{"compound": "TaNb3P4", "space_group": "Cc, no. 9", "system": "Cc ordered phase, 38% dissimilar pairs", "method": "DFT-r2SCAN", "V/N [Å³/atom]": 16}
{"compound": "Mg4GeSiO8", "space_group": "P3m1", "system": "+2.25% biaxial strain in the (10-10) plane, other dimensions held", "method": "DFT-PBEsol", "electron band mass [m_0]": 0.39}
{"compound": "PbSi5N8", "space_group": "R-3m, no. 166", "method": "HSE06@PBE", "computed E_gap [eV]": 2.1}
{"compound": "Sn2Ge3Se2Te3", "space_group": "Cm, no. 8", "method": "DFT-PBEsol", "V/N [Å³/atom]": 27}
{"compound": "KC", "space_group": "F-43m, no. 216", "method": "DFT (LDA)", "computed E_gap [eV]": 0.0}
{"compound": "monoclinic tungstic oxide", "space_group": "P21/c, no. 14", "system": "uniaxial strain ε = +1% along [010]", "method": "DFT-PBEsol", "strain energy Es [meV/atom]": 0.207, "stress along the uniaxial loading direction (positive for tension) [GPa]": -0.113}
{"compound": "δ-tantalum(III) nitride", "method": "DFT (LDA)", "density of states within about 0.2 eV of the Fermi energy [states/eV per atom]": 0.359, "average band velocity magnitude at EF [10⁵ m/s]": 10.53, "G_VRH [GPa]": 140.4, "aggregate Young's modulus Y (VRH) [GPa]": 374.8, "second-order elastic constant C11 [GPa]": 833.0, "second-order elastic constant C12 [GPa]": 150.3, "measured": "TaN (hcp): Young's modulus 575.6 GPa"}
{"compound": "LiNbO3-type lithium metatantalate", "system": "uniaxial strain ε = +0.75% along [11-20]", "method": "DFT-PBE", "remark": "without LO-TO splitting", "highest optical phonon frequency at Γ [cm^-1]": 882}
{"compound": "carborundum", "space_group": "Imm2, no. 44", "method": "revTPSS", "density of states within about 0.2 eV of the Fermi energy [states/eV per atom]": 0.135}
{"compound": "Co2NiCu2", "space_group": "P3m1, no. 156", "system": "uniaxial strain ε = -0.75% along [0001]", "method": "DFT-PBEsol", "V/N [Å³/atom]": 11}
{"compound": "YInN2", "space_group": "Pmmn, no. 59", "method": "DFT-PBEsol", "V/N [Å³/atom]": 13}
{"compound": "Ge3Si", "space_group": "Pmn21", "system": "+1.5% uniaxial strain along [001]", "method": "MACE-MPA-0 (machine-learned potential)", "V/N [Å³/atom]": 23}
{"compound": "NiCo5Pd2", "space_group": "P3m1, no. 156", "system": "biaxially strained by +1.5% in the (0001) plane", "method": "DFT-r2SCAN", "magnetic moment [μ_B/atom]": 1.3}
{"compound": "O3-lithium nickel dioxide", "system": "biaxially strained by +0.75% in the (0001) plane", "method": "DFT-PBEsol", "remark": "doubtful: the average over energy may be far from the value at the Fermi level itself, and can even change the other way", "density of states within about 0.2 eV of the Fermi energy [states/eV per atom]": 0.605}
{"compound": "rocksalt hafnium(IV) carbide", "system": "biaxially strained by -1% in the (001) plane", "method": "PET-OMAD-S (machine-learned potential)", "V/N [Å³/atom]": 12}
{"compound": "CoRhAl2", "space_group": "P4/mmm, no. 123", "method": "SevenNet-0 (machine-learned potential)", "formation energy from the elements [eV/atom]": -0.9}